Hf3S3Se2Te in P3m1, trigonal
functional: LDA
remark: doubtful: it includes the strain energy of another functional's geometry
formation energy from the elements: -1.38 eV/atom

Hg3TeS2 in C2, monoclinic
functional: HSE06
formation energy from the elements: -0.22 eV/atom

InGaS3 in P2_1/m, monoclinic
functional: HSE06+D3(BJ)
formation energy from the elements: -0.82 eV/atom

sodium cobalt oxide (NaCoO2) in P4/nmm, tetragonal
functional: HSE06
remark: not the ground state
formation energy from the elements: -1.45 eV/atom